1. KYPt2Bi2 [Pmm2]: r²SCAN DOS within ~0.2 eV of EF 0.268 states/eV per atom
2. tetragonal Ca2TiCrO6 [P4/mmm]: LDA DOS within ~0.2 eV of EF 0.268 states/eV per atom, spin polarisation in the vicinity of the Fermi level 93.51 %, largest atomic spin magnetic moment 1.463 μB
3. hexagonal PtCoSi [P6_3/mmc]: optB88-vdW DOS within ~0.2 eV of EF 0.545 states/eV per atom
4. tetragonal Ca2CuSbO4 [P4/mmm], pressure: 20 GPa: LDA DOS within ~0.2 eV of EF 0.164 states/eV per atom
5. bcc silver: r²SCAN DOS within ~0.2 eV of EF 0.272 states/eV per atom, mean magnitude of the group velocity on the Fermi surface 14.38 10⁵ m/s, elastic modulus C11 94.87 GPa, elastic modulus C12 104.1 GPa, elastic modulus C44 55.44 GPa
6. rhombohedral ZrTaHf2N4 [R-3m]: GGA-PBE DOS within ~0.2 eV of EF 0.352 states/eV per atom
7. Y2AlSi2 [Immm], +1.5% biaxial strain in the (001) plane, other dimensions held: r²SCAN DOS within ~0.2 eV of EF 0.454 states/eV per atom, strain energy 5.824 meV/atom, average in-plane normal stress (+ tensile, − compressive) 2.978 GPa
8. cubic lanthanum arsenide [Fm-3m], with the lattice vectors of LaP: GGA-PBEsol (remark: doubtful) DOS within ~0.2 eV of EF 0.133 states/eV per atom
9. tetragonal Ca2RuTaO6 [I4/m]: GGA-PBE DOS within ~0.2 eV of EF 0.396 states/eV per atom, spin polarisation in the vicinity of the Fermi level -93.45 %, largest atomic spin magnetic moment 0.583 μB
10. trigonal Hg2BiBr [P3m1]: PBEsol+D3(BJ) DOS within ~0.2 eV of EF 0.475 states/eV per atom, mean magnitude of the group velocity on the Fermi surface 5.667 10⁵ m/s
11. cubic Pb2FeI6 [Fm-3m]: GGA-PBE (remark: doubtful) DOS within ~0.2 eV of EF 0.353 states/eV per atom
12. Y4Pd4GaBi [P4/m]: GGA-PBE (remark: doubtful) DOS within ~0.2 eV of EF 0.579 states/eV per atom
13. tetragonal Ti2CuAl [P4/mmm]: GGA-PBEsol DOS within ~0.2 eV of EF 0.976 states/eV per atom
14. tetragonal Ni2Cu2N [P4/mmm]: r2SCAN+rVV10 (remark: doubtful) DOS within ~0.2 eV of EF 0.414 states/eV per atom, spin polarisation in the vicinity of the Fermi level -42.42 %
15. trigonal HfMoC [P31m]: GGA-PBEsol DOS within ~0.2 eV of EF 0.580 states/eV per atom
16. NiSb2 [Pnnm]: AM05 DOS within ~0.2 eV of EF 0.433 states/eV per atom
17. hexagonal ordered NiS0.5Se0.5 [P-6m2]: SCAN DOS within ~0.2 eV of EF 0.599 states/eV per atom, mean magnitude of the group velocity on the Fermi surface 3.845 10⁵ m/s
18. Au3Cu3Sn2 [Amm2]: GGA-PBE DOS within ~0.2 eV of EF 0.258 states/eV per atom
19. rutile iridium oxide, +1.5% (001) biaxial strain: GGA-PBE DOS within ~0.2 eV of EF 0.525 states/eV per atom, strain energy 6.399 meV/atom, average in-plane normal stress (+ tensile, − compressive) 6.153 GPa
20. RuNiSi4 [R-3m], at 7.5 GPa: LDA DOS within ~0.2 eV of EF 0.331 states/eV per atom
21. rhombohedral In3SbTe6 [R3m]: rev-vdW-DF2 DOS within ~0.2 eV of EF 0.317 states/eV per atom
22. monoclinic ordered In0.5Al0.5Sb [Cm], -0.5% (100) biaxial strain: PBEsol+SOC DOS within ~0.2 eV of EF 0.438 states/eV per atom
23. hexagonal Co3Si2 [P-6m2]: GGA-PBEsol DOS within ~0.2 eV of EF 0.904 states/eV per atom, spin polarisation in the vicinity of the Fermi level -28.38 %, largest atomic spin magnetic moment 0.550 μB
24. CoNiAl2 [P21], -3% uniaxial strain along [100], other dimensions held: GGA-PBEsol DOS within ~0.2 eV of EF 0.735 states/eV per atom, strain energy 10.24 meV/atom, uniaxial stress (tension positive) -9.623 GPa